tetragonal As2MnPdSr (100) surface (space group I-4m2), 8.3 Å film; MACE-MPA-0 (machine-learned potential); E_surf: 0.75 J m⁻²
B-Nb2O5, Gd replacing Nb (Gd(Nb)), 1 in 8; r²SCAN; total magnetic moment per cell: 5 μ_B; maximum local spin moment: 6.732 μ_B
ZrTiCu, (110) film, about 9 Å thick, with Li for the outermost Cu; HISS; calculated band gap: 0.00 eV
CaF2 (space group Pnma), Er substituting for Ca, 1 in 8; GGA-PBEsol; total magnetic moment per cell: 2.031 μ_B; maximum local spin moment: 2.077 μ_B
Cl6Mg2Mn, nanosheet; HSE; electron affinity: 2.91 eV
triclinic Ge8SSe6Te (space group P1), neutral vacancy on the Se sublattice (V(Se)) (site 1 of 6), 32-atom cell, from the pure elements; r²SCAN (remark: doubtful: it relaxed to a cell whose proportions differ from the given one's by over 8%); energy of formation: 1.88 eV
orthorhombic F2HNa (space group Pnnm); r²SCAN; calculated band gap: 8.18 eV
RhCo3 (space group P63/mmc), neutral C interstitial, 24-atom cell; r2SCAN+rVV10 (remark: doubtful); total magnetic moment per cell: 37.96 μ_B